Computed values

optB88-vdW gives N substituting for O (2-fold site) in tetragonal PbTiO3 (P4mm) (1 in 18) a total magnetic moment per cell of 1 μ_B and a max. atomic spin moment ms of 0.574 μ_B.
PBE predicts that Cl substituting for O (next to 1 Zr) in Pb2ZrTiO6 (P4mm) (8.33% Cl) has a theoretical largest Eg near the Fermi energy of 2.653 eV and a theoretical gap between the highest occupied and lowest unoccupied levels of 0.000 eV.
HSE06@PBE predicts that the (010) surface of Al2PSb (Cm) (10.4 Å film) has a theoretical minimum direct energy gap of 1.492 eV.
PBE0@PBE gives a 2D sheet of orthorhombic GaSBr (Pmmn, orthorhombic) (2-layer stack) an electron affinity χ of 4.36 eV.